[r2SCAN meta-GGA] intermetallic Pd4CuIn5 (P3m1, no. 156), +1% (0001) biaxial strain: mean atomic volume = 18.8 Å^3/atom
[r2SCAN+D3(BJ)] YClAt2 (R3m), on the lattice of LaClAt2: hole effective mass (harmonic mean over directions) = 0.564 m0
[r2SCAN meta-GGA] intermetallic Y2Co4In3 (P-3m1, no. 164): total magnetic moment per atom = 0.51 Bohr magnetons per atom
[HSE06 hybrid DFT] HfSiO4 (I41/amd), +0.5% uniaxial strain along [001] (remark: doubtful: two programs disagree under PBEsol): hole effective mass (harmonic mean over directions) = 2.214 m0
[HSE06 hybrid DFT] Pb2YSbO6 (Fm-3m), on the lattice of Ba2YSbO6: optical reflectivity at a wavelength of 589 nm = 14.89 %, index of refraction n for 589 nm light = 2.256, k at 589 nm = 0.000, index of refraction n for 193 nm light = 2.452, k at 193 nm = 1.177
[SevenNet-0 (machine-learned potential)] In6AlSb7 (R3m), -0.75% uniaxial strain along [1-100]: strain energy E_s = 0.224 meV atom⁻¹, uniaxial stress (tension positive) = -0.270 GPa
[HSE06+D3(BJ)] hafnium platinum sulfide (HfPtS4) (P1, no. 1): calculated band gap E_g = 1.75 eV
[r2SCAN meta-GGA] indium gallium aluminum phosphide (In2GaAlP4) (R3m, no. 160), +1.6% (0001) biaxial strain: ε_⊥ (normal to the (0001) plane) = -0.789 %